DFT results

Within PBEsol ΔSCF on r2SCAN+rVV10 geometries, a surface Hf atom (bonded to 6 O, and to N of the adsorbate; 1.5 Å below the adsorbate-free surface's top heavy atom; one of 2 alike) beside intact adsorbed SiH2(NEt2)2 on hydroxylated m-HfO2(-111) with terminal and bridging OH coverages of 2.3 and 2.3 nm⁻² (coverage 0.57 per nm²) (remark: its lab check passed, but had no case like this; less sure for a transition metal in a compound) is found to have an E_B(Hf 4f7/2) − E_B(substrate Hf 4f7/2) of 0.02 eV.